Simulation summary

Compound	Case	Method	Remark	Result
amorphous In-Ga-Zn-O (In:Ga:Zn = 3:2:1)	Ga atom (bonded to 4 O; 3.17 Å from the defect) at interstitial H (charge -1; as H on metal; nearest metals In at 1.8 Å, In at 1.9 Å, Zn at 3.0 Å, In at 3.2 Å and Ga at 3.2 Å)	DFT (r2SCAN)	such values missed their lab check; a learned potential made the glass; usually not the lowest form at this charge; includes a lasting rearrangement of the glass	quadrupole interaction constant C_Q of the ⁷¹Ga nucleus -16.4 MHz; electric-field-gradient (EFG) asymmetry η 0.37
product complex of the gas-phase protolysis Cu(P(CH3)3)(acac) + HCl → Cu(P(CH3)3)Cl + Hacac	singlet; Hacac: acetylacetone (enol), acac: acetylacetonate	PW6B95-D3(BJ)//ωB97X-D3(BJ)	not checked against measurements	relative enthalpy at 298 K (vs. separated reactants) -87.3 kJ mol⁻¹